Relaxed structures from a DFT study of BaF2 (Fm-3m); fluorite-type structure, in shear on (001) along [110]

They can include metastable forms, forms that only their symmetry keeps from distorting, and reference structures, such as a clean host or a free molecule. Many lattices were held, and may come from another functional.

The crystal (BaF2), relaxed in r2SCAN with its shear strain held at 1.4% and its other strains free:
{"group": "C2/m", "cell": {"a": 7.537, "b": 4.38, "c": 4.38, "beta": 124.72}, "sites": [["Ba", "2a", 0, 0, 0], ["F", "4i", 0.2499, 0.5, 0.252]]}

The crystal (BaF2), relaxed in r2SCAN with its shear strain held at 3.5% and its other strains free:
{"group": "C2/m", "cell": {"a": 7.463, "b": 4.382, "c": 4.378, "beta": 123.89}, "sites": [["Ba", "2a", 0, 0, 0], ["F", "4i", 0.2496, 0.5, 0.255]]}

The crystal (BaF2), relaxed in r2SCAN with its shear strain held at 7% and its other strains free:
{"group": "C2/m", "cell": {"a": 7.345, "b": 4.388, "c": 4.371, "beta": 122.42}, "sites": [["Ba", "2a", 0, 0, 0], ["F", "4i", 0.2483, 0.5, 0.2589]]}

The crystal (BaF2), relaxed in r2SCAN with its shear strain held at 10.5% and its other strains free:
{"group": "C2/m", "cell": {"a": 7.231, "b": 4.396, "c": 4.36, "beta": 120.86}, "sites": [["Ba", "2a", 0, 0, 0], ["F", "4i", 0.246, 0.5, 0.2624]]}

The crystal (BaF2), relaxed in r2SCAN with its shear strain held at 14% and its other strains free:
{"group": "C2/m", "cell": {"a": 7.124, "b": 4.406, "c": 4.344, "beta": 119.21}, "sites": [["Ba", "2a", 0, 0, 0], ["F", "4i", 0.243, 0.5, 0.2651]]}

The crystal (BaF2), relaxed in r2SCAN with its shear strain held at 17.5% and its other strains free:
{"group": "C2/m", "cell": {"a": 7.026, "b": 4.419, "c": 4.319, "beta": 117.42}, "sites": [["Ba", "2a", 0, 0, 0], ["F", "4i", 0.2387, 0.5, 0.267]]}

The crystal (BaF2), relaxed in r2SCAN with its shear strain held at 21% and its other strains free:
{"group": "C2/m", "cell": {"a": 6.942, "b": 4.431, "c": 4.288, "beta": 115.49}, "sites": [["Ba", "2a", 0, 0, 0], ["F", "4i", 0.2335, 0.5, 0.2684]]}

The crystal (BaF2), relaxed in r2SCAN with its shear strain held at 24.5% and its other strains free:
{"group": "C2/m", "cell": {"a": 6.873, "b": 4.44, "c": 4.25, "beta": 113.43}, "sites": [["Ba", "2a", 0, 0, 0], ["F", "4i", 0.2273, 0.5, 0.2689]]}

The crystal (BaF2), relaxed in r2SCAN with its shear strain held at 31.5% and its other strains free:
{"group": "C2/m", "cell": {"a": 6.817, "b": 4.428, "c": 4.169, "beta": 108.99}, "sites": [["Ba", "2a", 0, 0, 0], ["F", "4i", 0.2132, 0.5, 0.2663]]}

The crystal (BaF2), relaxed in r2SCAN with its shear strain held at 28% and its other strains free:
{"group": "C2/m", "cell": {"a": 6.834, "b": 4.439, "c": 4.211, "beta": 111.24}, "sites": [["Ba", "2a", 0, 0, 0], ["F", "4i", 0.2204, 0.5, 0.2679]]}

The crystal (BaF2), relaxed in PBEsol with its shear strain held at 1.4% and its other strains free:
{"group": "C2/m", "cell": {"a": 7.469, "b": 4.341, "c": 4.341, "beta": 124.72}, "sites": [["Ba", "2a", 0, 0, 0], ["F", "4i", 0.2499, 0.5, 0.2519]]}

The crystal (BaF2), relaxed in PBEsol with its shear strain held at 3.5% and its other strains free:
{"group": "C2/m", "cell": {"a": 7.397, "b": 4.342, "c": 4.341, "beta": 123.9}, "sites": [["Ba", "2a", 0, 0, 0], ["F", "4i", 0.2498, 0.5, 0.2549]]}

The crystal (BaF2), relaxed in PBEsol with its shear strain held at 7% and its other strains free:
{"group": "C2/m", "cell": {"a": 7.281, "b": 4.347, "c": 4.334, "beta": 122.43}, "sites": [["Ba", "2a", 0, 0, 0], ["F", "4i", 0.2483, 0.5, 0.2586]]}

The crystal (BaF2), relaxed in PBEsol with its shear strain held at 10.5% and its other strains free:
{"group": "C2/m", "cell": {"a": 7.172, "b": 4.353, "c": 4.325, "beta": 120.87}, "sites": [["Ba", "2a", 0, 0, 0], ["F", "4i", 0.2462, 0.5, 0.2617]]}

The crystal (BaF2), relaxed in PBEsol with its shear strain held at 14% and its other strains free:
{"group": "C2/m", "cell": {"a": 7.069, "b": 4.362, "c": 4.312, "beta": 119.23}, "sites": [["Ba", "2a", 0, 0, 0], ["F", "4i", 0.2433, 0.5, 0.2641]]}

The crystal (BaF2), relaxed in PBEsol with its shear strain held at 17.5% and its other strains free:
{"group": "C2/m", "cell": {"a": 6.977, "b": 4.372, "c": 4.295, "beta": 117.49}, "sites": [["Ba", "2a", 0, 0, 0], ["F", "4i", 0.2393, 0.5, 0.2658]]}

The crystal (BaF2), relaxed in PBEsol with its shear strain held at 21% and its other strains free:
{"group": "C2/m", "cell": {"a": 6.902, "b": 4.378, "c": 4.272, "beta": 115.61}, "sites": [["Ba", "2a", 0, 0, 0], ["F", "4i", 0.2344, 0.5, 0.2663]]}

The crystal (BaF2), relaxed in PBEsol with its shear strain held at 24.5% and its other strains free:
{"group": "C2/m", "cell": {"a": 6.844, "b": 4.382, "c": 4.246, "beta": 113.62}, "sites": [["Ba", "2a", 0, 0, 0], ["F", "4i", 0.2285, 0.5, 0.2658]]}

The crystal (BaF2), relaxed in PBEsol with its shear strain held at 31.5% and its other strains free:
{"group": "C2/m", "cell": {"a": 6.819, "b": 4.354, "c": 4.224, "beta": 109.62}, "sites": [["Ba", "2a", 0, 0, 0], ["F", "4i", 0.2163, 0.5, 0.2589]]}

The crystal (BaF2), relaxed in PBEsol with its shear strain held at 29.75% and its other strains free:
{"group": "C2/m", "cell": {"a": 6.814, "b": 4.364, "c": 4.227, "beta": 110.62}, "sites": [["Ba", "2a", 0, 0, 0], ["F", "4i", 0.2196, 0.5, 0.2614]]}

The crystal (BaF2), relaxed in PBEsol with its shear strain held at 28% and its other strains free:
{"group": "C2/m", "cell": {"a": 6.817, "b": 4.371, "c": 4.233, "beta": 111.64}, "sites": [["Ba", "2a", 0, 0, 0], ["F", "4i", 0.2227, 0.5, 0.2632]]}

The crystal (BaF2), relaxed in RPBE with its shear strain held at 1.4% and its other strains free:
{"group": "C2/m", "cell": {"a": 7.738, "b": 4.497, "c": 4.497, "beta": 124.73}, "sites": [["Ba", "2a", 0, 0, 0], ["F", "4i", 0.2499, 0.5, 0.2511]]}

The crystal (BaF2), relaxed in RPBE with its shear strain held at 3.5% and its other strains free:
{"group": "C2/m", "cell": {"a": 7.664, "b": 4.497, "c": 4.497, "beta": 123.9}, "sites": [["Ba", "2a", 0, 0, 0], ["F", "4i", 0.2498, 0.5, 0.2528]]}

The crystal (BaF2), relaxed in RPBE with its shear strain held at 7% and its other strains free:
{"group": "C2/m", "cell": {"a": 7.55, "b": 4.499, "c": 4.498, "beta": 122.47}, "sites": [["Ba", "2a", 0, 0, 0], ["F", "4i", 0.2487, 0.5, 0.2548]]}

The crystal (BaF2), relaxed in RPBE with its shear strain held at 10.5% and its other strains free:
{"group": "C2/m", "cell": {"a": 7.446, "b": 4.498, "c": 4.503, "beta": 121.0}, "sites": [["Ba", "2a", 0, 0, 0], ["F", "4i", 0.2468, 0.5, 0.2557]]}

The crystal (BaF2), relaxed in RPBE with its shear strain held at 14% and its other strains free:
{"group": "C2/m", "cell": {"a": 7.356, "b": 4.498, "c": 4.509, "beta": 119.47}, "sites": [["Ba", "2a", 0, 0, 0], ["F", "4i", 0.2443, 0.5, 0.2558]]}

The crystal (BaF2), relaxed in RPBE with its shear strain held at 17.5% and its other strains free:
{"group": "C2/m", "cell": {"a": 7.283, "b": 4.494, "c": 4.521, "beta": 117.9}, "sites": [["Ba", "2a", 0, 0, 0], ["F", "4i", 0.2412, 0.5, 0.2546]]}

The crystal (BaF2), relaxed in RPBE with its shear strain held at 21% and its other strains free:
{"group": "C2/m", "cell": {"a": 7.229, "b": 4.484, "c": 4.542, "beta": 116.33}, "sites": [["Ba", "2a", 0, 0, 0], ["F", "4i", 0.2375, 0.5, 0.2522]]}

The crystal (BaF2), relaxed in RPBE with its shear strain held at 28% and its other strains free:
{"group": "C2/m", "cell": {"a": 7.195, "b": 4.442, "c": 4.637, "beta": 113.39}, "sites": [["Ba", "2a", 0, 0, 0], ["F", "4i", 0.2291, 0.5, 0.2414]]}

The crystal (BaF2), relaxed in RPBE with its shear strain held at 26.25% and its other strains free:
{"group": "C2/m", "cell": {"a": 7.196, "b": 4.455, "c": 4.606, "beta": 114.09}, "sites": [["Ba", "2a", 0, 0, 0], ["F", "4i", 0.2311, 0.5, 0.2443]]}

The crystal (BaF2), relaxed in RPBE with its shear strain held at 23.31% and its other strains free:
{"group": "C2/m", "cell": {"a": 7.209, "b": 4.473, "c": 4.567, "beta": 115.33}, "sites": [["Ba", "2a", 0, 0, 0], ["F", "4i", 0.2348, 0.5, 0.2491]]}

The crystal (BaF2), relaxed in RPBE with its shear strain held at 24.5% and its other strains free:
{"group": "C2/m", "cell": {"a": 7.2, "b": 4.466, "c": 4.58, "beta": 114.82}, "sites": [["Ba", "2a", 0, 0, 0], ["F", "4i", 0.2334, 0.5, 0.2476]]}
